Computed values

| formula | case | theory | remark | solution energy (taking up rock-salt CaO and giving off monoclinic HfO2) [eV per Ca] | change on doping in the vacuum-level step (face near the dopants minus far face) [eV] |
|---|---|---|---|---|---|
| unsupported 6-cation-layer HfO2 (-111) slab cleaved from the monoclinic P21/c phase | no surface passivation, Ca incorporated on Hf sites of the second cation layer from the top, 1 per 44 Å² cell along with 1 oxygen vacancy | r2SCAN on r2SCAN+rVV10 geometries | not checked against measurements | 1.247 | -0.41 |